Calculations on Ca2Cu5Si3 (Ibam) with DFT-r2SCAN yield a real part of the dielectric constant at a wavelength of 633 nm of -11 and an imaginary relative permittivity (2nk) at 633 nm of 12.

Calculations on V6WMn2 (C2/m) with DFT-r2SCAN yield a real part of the dielectric constant at a wavelength of 633 nm of 1.1 and an imaginary relative permittivity (2nk) at 633 nm of 32.

Calculations on Hf4ZnAlC2 (P-6m2) with DFT-r2SCAN yield a real part of the dielectric constant at a wavelength of 633 nm of -0.61 and an imaginary relative permittivity (2nk) at 633 nm of 12.

With DFT-r2SCAN, we obtain for SrCaZnGe (F-43m) a real part of the dielectric constant at a wavelength of 633 nm of -6.9 and an imaginary relative permittivity (2nk) at 633 nm of 17.

With DFT-r2SCAN, we obtain for La2CoGa10 (I4/mmm) a real part of the dielectric constant at a wavelength of 633 nm of -7.2 and an imaginary relative permittivity (2nk) at 633 nm of 33.

With r2SCAN+rVV10, we obtain for CaSn3Se4 (Cmmm) a real part of the dielectric constant at a wavelength of 633 nm of 17 and an imaginary relative permittivity (2nk) at 633 nm of 15.

With DFT-r2SCAN, we obtain for Sc3Ag4Al4 (Immm) a real part of the dielectric constant at a wavelength of 633 nm of -4.3 and an imaginary relative permittivity (2nk) at 633 nm of 13.

Calculations on Y4PI5 (C2/m) with r2SCAN+rVV10 yield a real part of the dielectric constant at a wavelength of 633 nm of 3.4 and an imaginary relative permittivity (2nk) at 633 nm of 8.5.

With DFT-r2SCAN, we obtain for Ag3SiS4 (Pmn21) a real part of the dielectric constant at a wavelength of 633 nm of 3.5 and an imaginary relative permittivity (2nk) at 633 nm of 1.0.

With DFT-r2SCAN, we obtain for Ta3CrAl2C2 (P3m1) a real part of the dielectric constant at a wavelength of 633 nm of 3.9 and an imaginary relative permittivity (2nk) at 633 nm of 20.

Calculations on W4Mo3 (I4/mmm) with DFT-r2SCAN yield a real part of the dielectric constant at a wavelength of 633 nm of 5.1 and an imaginary relative permittivity (2nk) at 633 nm of 30.

With DFT-r2SCAN, we obtain for La2RuRh3P4 (P-4m2) a real part of the dielectric constant at a wavelength of 633 nm of 5.0 and an imaginary relative permittivity (2nk) at 633 nm of 16.

Calculations on ordered Hf0.5Ti0.5Ru (P4/mmm) with DFT-r2SCAN yield a real part of the dielectric constant at a wavelength of 633 nm of 19 and an imaginary relative permittivity (2nk) at 633 nm of 32.

With DFT-r2SCAN, we obtain for Sc4Ir2PdZn (R-3m) a real part of the dielectric constant at a wavelength of 633 nm of -2.5 and an imaginary relative permittivity (2nk) at 633 nm of 11.

With DFT-r2SCAN, we obtain for Zr6C3ON2 (C2/m) a real part of the dielectric constant at a wavelength of 633 nm of -6.2 and an imaginary relative permittivity (2nk) at 633 nm of 5.3.

Calculations on Rh3Zn2Al (Cmmm) with DFT-r2SCAN yield a real part of the dielectric constant at a wavelength of 633 nm of -0.63 and an imaginary relative permittivity (2nk) at 633 nm of 14.

Calculations on SrLaNi2P2 (P-3m1) with DFT-r2SCAN yield a real part of the dielectric constant at a wavelength of 633 nm of 0.67 and an imaginary relative permittivity (2nk) at 633 nm of 14.

Calculations on Zr2RhIr3Si4 (P-4m2) with DFT-r2SCAN yield a real part of the dielectric constant at a wavelength of 633 nm of 5.8 and an imaginary relative permittivity (2nk) at 633 nm of 17.

With DFT-r2SCAN, we obtain for LaRuSn2 (Cmcm) a real part of the dielectric constant at a wavelength of 633 nm of 4.3 and an imaginary relative permittivity (2nk) at 633 nm of 19.

Calculations on YbGa2 (P63/mmc) with DFT-r2SCAN yield a real part of the dielectric constant at a wavelength of 633 nm of 24 and an imaginary relative permittivity (2nk) at 633 nm of 45.

With DFT-r2SCAN, we obtain for Sc2Ru5SnB2 (P4/mbm) a real part of the dielectric constant at a wavelength of 633 nm of 4.7 and an imaginary relative permittivity (2nk) at 633 nm of 11.

Calculations on LaAg4Zn8 (I4/mmm) with DFT-r2SCAN yield a real part of the dielectric constant at a wavelength of 633 nm of -13 and an imaginary relative permittivity (2nk) at 633 nm of 16.

Calculations on Ca3Cu2Al9 (Immm) with DFT-r2SCAN yield a real part of the dielectric constant at a wavelength of 633 nm of -4.2 and an imaginary relative permittivity (2nk) at 633 nm of 26.

With DFT-r2SCAN, we obtain for Ba2Ca2Zn (I4/mmm) a real part of the dielectric constant at a wavelength of 633 nm of -7.5 and an imaginary relative permittivity (2nk) at 633 nm of 6.9.

With DFT-r2SCAN, we obtain for ScTiCoNi (F-43m) a real part of the dielectric constant at a wavelength of 633 nm of 1.5 and an imaginary relative permittivity (2nk) at 633 nm of 18.

Calculations on SrLa2Pt (R3m) with DFT-r2SCAN yield a real part of the dielectric constant at a wavelength of 633 nm of -6.2 and an imaginary relative permittivity (2nk) at 633 nm of 12.

With DFT-r2SCAN, we obtain for MgNbIrCu (F-43m) a real part of the dielectric constant at a wavelength of 633 nm of -0.76 and an imaginary relative permittivity (2nk) at 633 nm of 32.

With r2SCAN+U, we obtain for BaPrMn2O5 (P4/mmm) a real part of the dielectric constant at a wavelength of 633 nm of 3.5 and an imaginary relative permittivity (2nk) at 633 nm of 0.19.

Calculations on Cu3ZrTe4 (P-43m) with r2SCAN+rVV10 yield a real part of the dielectric constant at a wavelength of 633 nm of 9.3 and an imaginary relative permittivity (2nk) at 633 nm of 0.62.

With DFT-r2SCAN, we obtain for CoSnS (Pmn21) a real part of the dielectric constant at a wavelength of 633 nm of 13 and an imaginary relative permittivity (2nk) at 633 nm of 21.

With DFT-r2SCAN, we obtain for Sr3Au2Al9 (Immm) a real part of the dielectric constant at a wavelength of 633 nm of -2.1 and an imaginary relative permittivity (2nk) at 633 nm of 25.

Calculations on BaPdSn2 (R-3m) with DFT-r2SCAN yield a real part of the dielectric constant at a wavelength of 633 nm of 1.3 and an imaginary relative permittivity (2nk) at 633 nm of 11.